First-principles data

BaLi$_{2}$Se$_{2}$ [I4/mmm] was studied in PBEsol+D3(BJ), where its calculated direct gap E$_{g}$,dir equals 1.399 eV.
Within r2SCANh, Sr4ZnCdP2As2 [Pm] is found to have a calculated bandgap energy of 1.21 eV.
HfY$_{2}$O$_{3}$ [I4/mmm] was studied in HSE06, where its calculated bandgap energy equals 0.00 eV.
Within vdW-DF-cx, Co$_{2}$YP$_{2}$ [I4/mmm] is found to have a total magnetic moment per atom of 0.26 μB/atom.
AlS [R-3m] was studied in HSE06+BSE, where its electron–hole binding energy of the lowest direct excitonic state equals 0.444 eV, its energy of the first bright exciton equals 2.847 eV and its BSE refractive index at 589 nm equals 2.672.
Within MACE-MPA-0 (machine-learned potential), V$_{4}$Ta$_{2}$C$_{3}$N$_{3}$ [P3m1] is found to have an elastic stiffness coefficient c$_{44}$ of 71.97 GPa, a Voigt-Reuss-Hill Poisson ratio ν$_{VRH}$ of 0.298, a polycrystalline longitudinal elastic wave velocity v$_{l}$ of 6.457 km s⁻¹, a S-wave velocity of the polycrystalline material of 3.462 km s⁻¹ and a Θ$_{D}$ (elastic) of 542.0 K.
Within AM05, ordered Ta$_{0.8}$Nb$_{0.2}$W [P4/mmm] (remark: doubtful: it includes the strain energy of another functional's geometry) is found to have a ΔH$_{f}$ of -0.09 eV per atom.
Within HSE06, Cu$_{2}$GeS$_{2}$Te [Cm] is found to have a calculated bandgap energy of 1.02 eV.
Within MACE-MPA-0 (machine-learned potential), Mg2Zn2STe3 [Cm] is found to have a ΔH$_{f}$ of -0.76 eV per atom.
IrCrSe [Cmcm] was studied in rVV10, where its lowest Γ-point phonon frequency excluding acoustic modes (imaginary reported as negative) equals 81.67 1/cm.
Within PET-OMAD-S (machine-learned potential), VAuO$_{3}$ [Cm] is found to have an arithmetic mean of the Voigt and Reuss shear moduli of 23.21 GPa, an E$_{Hill}$ of 63.83 GPa, a Voigt-Reuss-Hill Poisson ratio ν$_{VRH}$ of 0.375, a polycrystalline longitudinal elastic wave velocity v$_{l}$ of 4.318 km s⁻¹, a S-wave velocity of the polycrystalline material of 1.930 km s⁻¹ and a Θ$_{D}$ (elastic) of 258.5 K.
Within r2SCAN, Mg3Au2Cu [Cmmm] (on the lattice of Mg3Ir2Cu) is found to have a mean distance to the closest neighbouring atom of 2.650 angstrom and a mean bond length between the Au site and its 14 nearest neighbours of 2.864 angstrom.
Within WC, HfSc$_{2}$S$_{4}$ [Cmmm] is found to have a ΔH$_{f}$ of -2.02 eV per atom.
ScAlN2 [I41/amd] (+0.75% biaxial strain in the (001) plane) was studied in HSE06, where its calculated bandgap energy equals 2.12 eV.
Within r2SCAN, V2Pt [Fmmm] is found to have a ΔH$_{f}$ of -0.38 eV per atom.
Ta$_{5}$ZrC$_{6}$ [P$\bar{3}$m1] was studied in r2SCAN, where its unit cell dimension a equals 3.181 angstrom, its unit cell dimension c equals 15.60 angstrom, its calculated density equals 12.98 g/cm3 and its mean distance to the closest neighbouring atom equals 2.238 angstrom.